Q: What does TASK on r²SCAN geometries give for Te-substituted GaP (F-43m, P-site dopant fraction 6.25%, dopant concentration 1.5×10²¹ cm⁻³) (periodic neutral impurities, r2SCAN lattice of the undoped host, spin-orbit coupling neglected) (remark: not checked against measurements; the sampled k-points may miss some valleys)?
A: The Fermi level above the conduction band edge (undoped host with as many electrons in jellium) is 0.330 eV.

Q: What does r2SCAN give for wurtzite CdSe (P6₃mc) in which 2.78% of the Cd sites hold Ga, a dopant density of 4.9×10²⁰ cm⁻³ (neutral dopant repeated periodically, cell clamped at the dopant-free r2SCAN+rVV10 lattice, SO coupling ignored) (remark: not checked against measurements)?
A: The Fermi level above the conduction band edge is 1.053 eV.

Q: What does TASK on r²SCAN geometries give for F_O-substituted α-Ga<sub>2</sub>O<sub>3</sub> (R-3c) at an F fraction of 1.04% on the O site, 6.5×10²⁰ cm⁻³ (periodic neutral impurities, r2SCAN lattice of the undoped host, spin-orbit coupling neglected) (remark: not checked against measurements)?
A: The Fermi level above the conduction band edge (undoped host with as many electrons in jellium) is 0.825 eV.

Q: What does r2SCAN give for substitutionally Ga-doped Zn<sub>2</sub>SnO<sub>4</sub> (P<sub>4122</sub>) (6.25% of Zn sites, 1.5×10²¹ cm⁻³) (ordered array of neutral impurities, 6 nearest-neighbor O, pure host's r2SCAN lattice, local symmetry 2, spin-orbit coupling neglected) (remark: not checked against measurements; another form is close in energy, and other methods may prefer it)?
A: The Fermi level above the conduction band edge (undoped host with as many electrons in jellium) is 1.388 eV.

Task: estimate the HSE06 on r²SCAN geometries result for B-site-doped BAs (F-43m) with 5.7×10²⁰ Sn atoms per cm³ (1.56% of that sublattice) (periodic neutral impurities, r2SCAN lattice of the undoped host, spin-orbit coupling neglected) (remark: not checked against measurements).
Answer: Fermi level above the conduction band edge 0.178 eV

Q: What does r2SCAN give for GaSb (F-43m) with Sn on 6.25% of the Ga sites (1.1×10²¹ cm⁻³) (periodic array of neutral dopants, at the undoped r2SCAN+rVV10 lattice, no spin-orbit coupling) (remark: not checked against measurements; the sampled k-points may miss some valleys)?
A: The Fermi level above the conduction band edge (undoped host with as many electrons in jellium) is 0.645 eV.

Task: estimate the TASK on r²SCAN geometries result for BN in the cubic F-43m structure with 1.56% of the N atoms replaced by O (1.3×10²¹ cm⁻³) (periodic neutral impurities, r2SCAN lattice of the undoped host, spin-orbit coupling neglected) (remark: not checked against measurements; the Fermi level is uncertain).
Answer: Fermi level above the conduction band edge 0.367 eV

Task: estimate the r2SCAN result for orthorhombic MgZnO<sub>2</sub> (Pmc2₁) doped with H at 1.56% of the O sites, i.e. 6.6×10²⁰ H per cm³ (ordered alloy, periodic array of neutral dopants, site beside 2 Mg and 2 Zn, at the undoped r2SCAN lattice, site symmetry m, no spin-orbit coupling) (remark: not checked against measurements; another form is close in energy, and other methods may prefer it; the Fermi level is uncertain).
Answer: Fermi level above the conduction band edge 0.631 eV